hexagonal MoReSi (P-62m) by GGA-PBEsol -> softest optical mode frequency at q = 0 (negative if unstable) 93.13 1/cm
tetragonal Cd3Hg2Se5 (I-4m2), +2% strain along the [100] axis, no transverse cell relaxation by HSE -> calculated direct band gap 0.643 eV, ΔE vs. the undeformed cell 2.782 meV atom⁻¹, σ (uniaxial, tension positive) 1.512 GPa
monoclinic Au4Ba2InMgZn4 (C2/m) by vdW-DF-cx (remark: doubtful: it includes the strain energy of another functional's geometry) -> formation enthalpy -0.45 eV per atom
rhombohedral F6IRb (R-3) by SevenNet-0 (machine-learned potential) -> atomic volume 18.6 Å³/atom
orthorhombic B4Rh2Ta (Immm), +0.75% [001] uniaxial strain by SevenNet-0 (machine-learned potential) (remark: doubtful: it relaxed to a cell whose proportions differ from the given one's by over 8%; without LO-TO splitting) -> highest optical phonon frequency at Γ 611 1/cm
SnPb2O4 (P1) by optB88-vdW -> calculated electronic band gap 2.04 eV
rutile GeO2 (P42/mnm), +2% uniaxial strain along [001] by r²SCAN -> ΔE vs. the undeformed cell 4.823 meV atom⁻¹, σ (uniaxial, tension positive) 8.647 GPa
Pb3CdSe4 (C2/m), -0.75% biaxial strain in the (010) plane by GFN1-xTB (tight binding) -> ΔE vs. the undeformed cell 0.989 meV atom⁻¹, average of the two in-plane principal stresses (tension taken as positive) -0.863 GPa
hexagonal C2GeSi (P-6m2), +1.5% [1-100] uniaxial strain by r2SCAN+D3(BJ) -> avg. transverse strain ε_T -0.229 %
Co6In2CN (Fm-3m) by r²SCAN -> density ρ 8.991 g/cc, average nearest-neighbor distance ⟨d_NN⟩ 2.073 Å, cell parameter a 7.664 Å, N–neighbour distance averaged over the 6 closest atoms 1.913 Å, C–neighbour distance averaged over the 6 closest atoms 1.919 Å
orthorhombic InSbSe3 (Cmc21) by rVV10 (remark: without LO-TO splitting) -> highest optical phonon frequency at Γ 205 1/cm
tetragonal CaLa2Zn (P4/mmm), (100)-plane biaxial strain: +1.6%, cell clamped out of plane by HSE (remark: without LO-TO splitting) -> highest optical phonon frequency at Γ 133 1/cm
LaLu2F3At6 (Cm) by BEEF-vdW -> atomic volume 33.3 Å³/atom
monoclinic Ga2In2PSb3 (Cm) by GGA-PBEsol (remark: without LO-TO splitting) -> highest optical phonon frequency at Γ 328 1/cm
trigonal As2Sr3 (P-3m1) by GLLB-SC -> electron band mass 0.45 mₑ
tetragonal Cl2Cs2F4Pt (I4/mmm), -1% [001] uniaxial strain by WC -> atomic volume 20.9 Å³/atom